With ωB97M-V//ωB97X-D3(BJ), we obtain for the gas-phase adduct of BBr3 with (CH3)3CNH2 preceding protonolysis to BBr2NHC(CH3)3 and HBr (multiplicity = 1) (remark: not checked against measurements) an enthalpy at 298 K relative to the separated reactants of -122.9 kJ/mol. With r2SCAN with a full core hole, we obtain for an O atom (of a hydroxyl; neighbours Ga at 2.15 Å (which has 5 O), In at 2.16 Å (5 O), In at 2.35 Å (6 O); H at 0.979 Å; 0.98 Å from the defect) at interstitial H (charge +1; as a hydroxyl; nearest metals Ga at 2.5 Å, In at 2.6 Å, In at 2.9 Å, Ga at 3.1 Å and Ga at 3.2 Å) in amorphous In-Ga-O with In:Ga = 1:1 (broadening of 1 eV, energy axis shifted so the ZnO peak matches experiment) (remark: not checked against measurements; a learned potential made the glass) a peak cross-section of the O K-edge absorption (1st of 2 peaks) of 1.33 Mb and a peak cross-section of the O K-edge absorption (2nd of 2 peaks) of 1.03 Mb. Calculations on a phosphorus-for-gallium substitution in luzonite AlGa3As4 (space group P-43m) (ordered alloy) with r2SCAN with HSE06 band edges (remark: a charge may not be stable) yield a lowest stable charge of -1 e. With ωB97M-V//ωB97X-D3(BJ), we obtain for the gas-phase dissociation CoCp(vtms)⁻ → Co(vtms)⁻ + Cp (vtms: vinyltrimethylsilane) (remark: not checked against measurements; a ground state's spin is unsure; spin-contaminated) a dissociation energy at 0 K of 4.34 eV. With r2SCAN+rVV10, we obtain for a free-standing (211) film of 5 cation layers cut from antipolar orthorhombic (Pbca) Hf0.5Zr0.5O2 (indexed on a 10.0 × 5.2 × 5.1 Å cell, Hf and Zr in alternate planes, at +3% biaxial strain, bare) (remark: not checked against measurements; it may have no barrier to the lower form; only metastable) a spacing between cation layers 1 and 2 (counted from the face with the higher vacuum level) of 2.863 Å, a spacing between cation layers 2 and 3 (counted from the face with the higher vacuum level) of 2.823 Å, a spacing between cation layers 3 and 4 (counted from the face with the higher vacuum level) of 2.823 Å and a spacing between cation layers 4 and 5 (counted from the face with the higher vacuum level) of 2.867 Å. Calculations on a Zn atom (bonded to 5 O at 1.99 to 2.24 Å) in amorphous In-Zn oxide (In:Zn = 2:1) (defect-free, quenched sample 7) with HSE06 on r2SCAN geometries (remark: such values missed their lab check; a learned potential made the glass) yield a quadrupole coupling C_Q of ⁶⁷Zn of 11.6 MHz. With CCSD(T)//ωB97X-D3(BJ), we obtain for the homogeneous gas reaction in which WF6 and In(CH3)3 swap ligands to yield W(CH3)F5 and In(CH3)2F (remark: not checked against measurements) a reaction enthalpy at 298 K of 51.8 kJ/mol. Calculations on a Si dangling bond (backed by two Si and one O) with added O near the interface of HfO2/SiO2 on Si(001) (0.6 Å into the Si from interface 1, the upper (001) face of Si against SiO2) with HISS (remark: one site in one model; the site was built around H, so may be tight; a lower structure may be missing; the passivant also bonds to other atoms; the defect moves or rebonds away from this site; not checked against measurements) yield a binding energy (positive if bound) relative to a free O atom (charge +1 before and after) of 6.80 eV, a binding energy (positive if bound) relative to a free O atom (Fermi level at the VBM of Si) of 6.80 eV and a binding energy (positive if bound) relative to a free O atom (Fermi level at mid-gap of Si) of 6.60 eV.